r²SCAN on HSE06 geometries gives an Ag-on-Si substitution in 3C-SiC (space group F-43m, cubic) (3C polytype, charge 0, spin 3/2, about Td symmetry, nucleus: Si with 4 C at 1.89 Å, 5.34 Å from the atom with the most spin, mean of 12 alike) (remark: the isotropic part lacks core polarization) an isotropic part of the ²⁹Si hyperfine tensor of 0.51 MHz and a silicon-29 dipolar hyperfine coupling constant (A∥ − A<sub>iso</sub>)/2 of -0.04 MHz.
PBEsol on HSE06 geometries predicts that Au on Si's site next to interstitial Na in diamond cubic Si (space group Fd-3m) (charge +1, spin 1/2, about Cs symmetry, nucleus: Si with 3 Si at 2.33 to 2.36 Å and 1 Au at 2.42 Å, with the most spin, mean of 2 alike) (remark: the ground state is unsure; the isotropic part lacks core polarization) has an isotropic part of the ²⁹Si hyperfine tensor of -40.4 MHz and a silicon-29 dipolar hyperfine coupling constant (A∥ − A<sub>iso</sub>)/2 of -16.6 MHz.